{"compound": "amorphous InGaZnO4 of low density (4.75 g/cm³)", "system": "O atom (neighbours Zn at 1.82 Å (which has 3 O), Ga at 1.84 Å (4 O), Zn at 1.94 Å (4 O); 2.92 Å from the defect) at an O vacancy holding one H (charge -1; as H on metal; the missing O was bonded to 1 Ga and 2 Zn; nearest metals Ga at 1.8 Å, Zn at 2.3 Å, Zn at 2.7 Å, In at 3.1 Å and Ga at 3.8 Å)", "method": "r²SCAN ΔSCF", "remark": "not checked against measurements; a learned potential made the glass; metals trap two of the electrons, and in HSE06 such forms are almost never as stable as charge +1; without the cell's charged background, about 0.2 eV higher per unit of positive charge", "O 1s core-level binding energy shift relative to the O average in the defect-free film [eV]": -0.09}